Calculated properties

- Co(0001) on SrHfO3(001) (orthorhombic perovskite structure): r2SCAN+rVV10 equilibrium interfacial distance d0 1.83 Å
- LiGaO2(100) (β-NaFeO2 structure)/Ag(111) interface: r2SCAN+rVV10 equilibrium interfacial distance d0 2.23 Å
- La2SiO5(−101) (X1 oxyorthosilicate structure)/Ni(001) interface: r2SCAN+rVV10 equilibrium interfacial distance d0 1.63 Å
- Y2O3(110) (bixbyite structure)/V(110) interface: r2SCAN+rVV10 equilibrium interfacial distance d0 1.65 Å
- ZrO2(001) (tetragonal zirconia structure)/Sn(100) interface: r2SCAN+rVV10 equilibrium interfacial distance d0 2.52 Å
- CaMoO4(001) (scheelite structure)/Os(0001) interface: r2SCAN+rVV10 equilibrium interfacial distance d0 1.93 Å
- Y2Si2O7(110) (thortveitite structure)/Pt(111) interface: r2SCAN+rVV10 equilibrium interfacial distance d0 2.13 Å
- LaAlO3(10−10) (rhombohedral perovskite structure)/Ir(111) interface: r2SCAN+rVV10 equilibrium interfacial distance d0 1.98 Å
- Sr2TiO4(001) (K2NiF4 structure)/Sn(100) interface: r2SCAN+rVV10 equilibrium interfacial distance d0 2.91 Å
- LaAlO3(10−10) (rhombohedral perovskite structure)/Nb(110) interface: r2SCAN+rVV10 equilibrium interfacial distance d0 1.46 Å
- Sn(100) on MgWO4(010) (wolframite structure): r2SCAN+rVV10 equilibrium interfacial distance d0 2.94 Å
- YVO4(100) (zircon structure)/Ir(111) interface: r2SCAN+rVV10 equilibrium interfacial distance d0 2.04 Å
- LaScO3(001) (orthorhombic perovskite structure)/Bi(0001) interface: r2SCAN+rVV10 equilibrium interfacial distance d0 2.68 Å
- Ga2O3(100) (β-gallia structure)/Pt3Sn(111) interface: r2SCAN+rVV10 equilibrium interfacial distance d0 2.46 Å
- ZrO2(−111) (baddeleyite structure)/Rh(001) interface: r2SCAN+rVV10 equilibrium interfacial distance d0 1.52 Å
- HfO2(210) (polar orthorhombic hafnia structure)/Rh(001) interface: r2SCAN+rVV10 equilibrium interfacial distance d0 1.67 Å
- Fe(110) on GeO2(100) (rutile structure): r2SCAN+rVV10 equilibrium interfacial distance d0 0.999 Å
- LaScO3(100) (orthorhombic perovskite structure)/TiAl(101) interface: r2SCAN+rVV10 equilibrium interfacial distance d0 0.994 Å
- SrHfO3(001) (orthorhombic perovskite structure)/Na(110) interface: r2SCAN+rVV10 equilibrium interfacial distance d0 1.69 Å
- CdF2(111) (fluorite structure)/Cu(111) interface: r2SCAN+rVV10 equilibrium interfacial distance d0 2.15 Å
- HfSiO4(101) (zircon structure)/Ru(0001) interface: r2SCAN+rVV10 equilibrium interfacial distance d0 2.23 Å
- Al2O3(100) (β-gallia structure)/Ta(110) interface: r2SCAN+rVV10 equilibrium interfacial distance d0 2.43 Å
- Al2O3(01−12) (corundum structure)/TiAl(101) interface: r2SCAN+rVV10 equilibrium interfacial distance d0 1.82 Å
- SrO(001) (rock salt structure)/Bi(0001) interface: r2SCAN+rVV10 equilibrium interfacial distance d0 3.16 Å